crystal & space group & system & theory & result \\
\hline
HfCrAl6 & P4/mmm & spins 120° spiral & DFT-PBEsol & D(E) averaged from about 0.4 eV below to about 0.4 eV above E_F 0.433 states/eV per atom; largest local magnetic moment (spin contribution) 1.398 μ_B \\
tantalum vanadium tin selenide (Ta2VSnSe8) & No. 156 & - & r²SCAN+rVV10 & D(E) averaged from about 0.4 eV below to about 0.4 eV above E_F 0.447 states/eV per atom; spin polarization near the Fermi level 34.21 %; largest local magnetic moment (spin contribution) 1.471 μ_B \\
Na2MnSnO4 & P2/m & spins ferromagnetic & r²SCAN-L & D(E) averaged from about 0.4 eV below to about 0.4 eV above E_F 0.143 states/eV per atom; spin polarization near the Fermi level 94.42 %; largest local magnetic moment (spin contribution) 4.490 μ_B \\
Fe5Pb & P4/mmm & no spin & PBEsol+SOC & D(E) averaged from about 0.4 eV below to about 0.4 eV above E_F 2.229 states/eV per atom; ΔE relative to the FM-initialized calculation 333.6 meV per Fe atom \\
NiPdZn10 intermetallic & No. 44 & - & DFT-PBEsol & D(E) averaged from about 0.4 eV below to about 0.4 eV above E_F 0.283 states/eV per atom \\
copper silver lead telluride (Cu3AgPb2Te6) & No. 1 & - & OFR2 & D(E) averaged from about 0.4 eV below to about 0.4 eV above E_F 0.541 states/eV per atom \\
Pd20AgAu3 intermetallic & No. 139 & uniaxial [110] strain of +1.6% & DFT-r2SCAN & D(E) averaged from about 0.4 eV below to about 0.4 eV above E_F 1.389 states/eV per atom; ΔE vs. the undeformed cell 0.675 meV/atom; stress along the uniaxial loading direction (positive for tension) 0.920 GPa \\
Nb7Co6 & R-3m & at 16 GPa & DFT-PBEsol & D(E) averaged from about 0.4 eV below to about 0.4 eV above E_F 0.980 states/eV per atom \\